| compound | case | method | remark | result |
|---|---|---|---|---|
| the aqueous cleavage of the In-O bond of In(OH)2(H2O)-OZn(OH)(H2O)2 (a cluster model of an oxide of In, Ga, Zn or Sn, such as IGZO or ITO) by H3PO4 | 3 further explicit waters, etchant at 1 mol/L, a path on which the metal first binds the new group | r²SCAN-D4/SMD//B3LYP-D4 | this method missed its lab check; the metal has fewer neighbors than in many solids, so may react far more easily than its film; the metal may hold too few waters; ωB97M-V's barriers on metals are below measured ones; forms with a further bridge, which can be much lower, were left out | largest free energy barrier at 25 °C measured from the reactants or any preceding on- or off-pathway minimum 27.1 kJ mol⁻¹ |
| w-Zn₀.₇₅₀Be₀.₂₅₀O with a 180° domain wall on (112̄0) | inversion domain boundary of armchair type, one random atomic arrangement on 240 sites, no configurational averaging | PBEsol on r²SCAN+rVV10 geometries | not checked against measurements | areal energy density of the domain wall 212 mJ/m²; mean Eb for domain wall motion by one step, wall kept flat 174 mJ/m² |